Calculated properties

At the r2SCAN+rVV10 level, orthorhombic AgCa(001) in Cmcm, no. 63 (7.0 Å film) shows a work function Φ of 3.34 eV.
At the PBEsol+D3 level, the (11-20) surface of α-AgGaO2 in R-3m (9.0 Å film) (remark: doubtful: it includes the strain energy of another functional's geometry) shows a surface energy per unit area of 1.50 J/m2.
According to PBEsol, monoclinic Ge$_2$MoSi$_4$W$_2$ in C2/m, no. 12 has a density of electronic states g(E) within roughly 0.2 eV on either side of the Fermi level of 0.119 states/eV per atom.
According to vdW-DF2, the (110) surface of K in Im-3m (3.7 Å film) (remark: doubtful: the k-mesh, or the interpolation on it, may be too coarse) has a work function Φ of 1.51 eV. Experimentally, the (110) surface of K (Im-3m) has a work function of 2.39 eV (single crystal, (110) face).